crystal; symmetry; system; functional; maximum atom-resolved spin moment [μB]; maximum absolute site-resolved orbital moment m_orb [μB]
beta-O; R-3m; -1% biaxial strain in the (0001) plane; r2SCAN+D3(BJ)+SOC; 0.832; 0.000